Computed values

Sc6RhP2 (P-62m) was studied in r2SCAN meta-GGA, where its formation energy equals -0.99 eV per atom.

Within GGA-PBEsol, Lu2S (P6_3mc) (remark: without LO-TO splitting) is found to have an ω_max(Γ) of 304 1/cm.

Ba3MgC4N8 (R-3m) was studied in revTPSS, where its average electron effective mass equals 0.62 m₀.

TiCr5 (C2/m) was studied in MACE-MPA-0 (machine-learned potential), where its atomic volume equals 12.4 Å³/atom.

Within MACE-MPA-0 (machine-learned potential), Ta2W2Cu (I4/mmm) is found to have a stiffness matrix element C44 of 84.62 GPa, a Poisson's ratio (Hill) of 0.345, an aggregate compressional wave velocity V_P of 4.567 km s⁻¹, an isotropic aggregate V_S of 2.222 km s⁻¹ and an elastic-constant Debye temperature T_D of 293.2 K.

Ir4Co (R-3m) was studied in vdW-DF2, where its net magnetization equals 0.34 μ_B/atom.

Ta3PtB4 (Pmmm) was studied in GGA-PBEsol, where its average DOS within approximately ±0.2 eV of the Fermi level equals 0.393 states/eV per atom, its Voigt–Reuss–Hill shear modulus equals 156.1 GPa, its VRH-averaged elastic modulus E equals 399.4 GPa, its Poisson's ratio (Hill) equals 0.280, its aggregate compressional wave velocity V_P equals 5.845 km s⁻¹ and its isotropic aggregate V_S equals 3.233 km s⁻¹.

CsCaP (P4/nmm) ((001) biaxial strain, ε = +0.5%) was studied in optB88-vdW, where its calculated lowest direct bandgap equals 1.970 eV.

Within optB88-vdW, Cu2S (Pn-3m) is found to have a minimum optical phonon frequency ω_min at the Γ point (imaginary modes negative) of -31.78 1/cm.

Within PET-MAD-S 1.6 (machine-learned potential), Pb3Mg2S3Se2 (R3m) is found to have a formation energy of -1.01 eV per atom.

Within HSE06 hybrid DFT, InGaAl4P2Sb4 (Cm) is found to have a formation energy of -0.35 eV per atom.

Within GGA-PBEsol, CdZn2Te3 (P31m) is found to have a direction-averaged hole mass m_h (harmonic mean) of 0.199 m₀, a Voigt–Reuss–Hill shear modulus of 19.41 GPa, a VRH-averaged elastic modulus E of 51.10 GPa, a stiffness matrix element C11 of 73.17 GPa and a stiffness matrix element C12 of 35.46 GPa.